Task: estimate the DFT (r2SCAN) result for Al-for-Si substitution at the CSL interface of tetragonal MoSi₂(110) and TiN(111) (N-terminated) (0.71 nm² of interface per solute atom, surface cell ratio 4:9, relative rotation 0.1°, residual TiN strain 0.9% / 0.6%) (remark: not checked against measurements; an idealized interface, with no sites tried inside the TiN).
Answer: lowest segregation energy, referenced to a substitutional site in bulk MoSi₂ (negative values favour segregation) -0.68 eV

Q: What does optB88-vdW//rev-vdW-DF2 give for Hf(CH₃)₂* + H* → Hf(CH₃)* + CH₄* on the Si-terminated HfSi(210) surface (b < c < a) (remark: this method puts whole depositions too far uphill)?
A: The Δ_rE for separately adsorbed species is 0.42 eV.

Q: What does PBE0-D3(BJ) on r2SCAN+rVV10 geometries give for one Ar atom in LaAlO₃ (amorphous) (most stable location in one simulation box, center-to-nearest-atom distance in undisturbed glass: 2.52 Å, shortest contact: Ar···O 2.73 Å) (remark: not checked against measurements; a learned potential made the glass)?
A: The solution energy (relative to the free gas, negative if bound) is 0.80 eV.

Task: estimate the G0W0@ωB97X-D3(BJ)//ωB97X-D3(BJ) result for gaseous InH(NEt2) (name: (diethylamido)hydridoindium) (remark: not checked against measurements).
Answer: IE of occupied level 19, numbered from the top with degenerate levels merged 24.3 eV and IE of occupied level 20, numbered from the top with degenerate levels merged 27.1 eV

Task: estimate the DFT (r2SCAN) result for cobalt substituting for aluminum in cubic GaAl₃P₄ (No. 215) (alloy with ordered site occupancies).
Answer: unpaired electron count at charge +1 1, unpaired electron count at charge -1 3, m_loc(Co), q = +1, PAW-sphere projection 0.98 μ_B and m_loc(Co), q = -1, PAW-sphere projection 2.20 μ_B

Task: estimate the RPBE//rev-vdW-DF2 result for SiHCl₃ on Si-terminated C54 TiSi₂(111) with a preadsorbed bromine density of 8.8 × 10¹⁴ atoms/cm² (surface cell area 1.36 nm²) (remark: the same calculation in rev-vdW-DF2 missed its lab check on clean surfaces; the surface itself rearranges; a pose with a barely broken bond is lower; an adsorbed state may be short-lived; the layer has a lower arrangement that the search missed; the search may have missed a lower arrangement of the layer; may include a further rebuilding of the surface; the layer is metastable).
Answer: change in adsorbate binding energy from the clean surface (positive = weakened, negative = strengthened) -0.02 eV

Task: estimate the DD-r2SCAN result for germanium substituting for yttrium neighboring an oxygen interstitial in cubic yttrium oxide (ground-state configuration in each charge state) (remark: not checked against measurements).
Answer: algebraically smallest eigenvalue of P_ij, the elastic dipole tensor, in the +1 charge state with E_F at the valence-band edge (positive if the crystal expands) -8.9 eV, second-largest principal value of the elastic dipole tensor P_ij at q = +1 with the Fermi level at the valence band edge (positive sign for expansion) -7.5 eV and highest principal component of the elastic dipole tensor, P_max (charge state +1, Fermi level at the valence band maximum, positive for expansion of the host) -1.7 eV

Q: What does hybrid DFT (HSE06) give for a Si dangling bond (backed by two Si and one Ge, a centre of the Pb family) with P in place of the Si near the interface of Si₀.₇₅Ge₀.₂₅(001)/SiO₂ interface with Si₀.₇₅Ge₀.₂₅ pseudomorphically strained to Si (located in Si₀.₇₅Ge₀.₂₅, interface 1 at a distance of 0.9 Å) (remark: one site in one model; not checked against measurements)?
A: The passivation reaction energy (negative if exothermic) exchanging atoms with black P and Si (Fermi level at mid-gap of Si0.75Ge0.25) is -1.59 eV.